First-principles data

* InGa3S4 (P3m1), As substituting for S (site 2 of 4), 1 in 16: PBE+D3(BJ) (remark: doubtful) cell spin magnetic moment 0.372 μ_B, highest spin moment of any atom 0.088 μ_B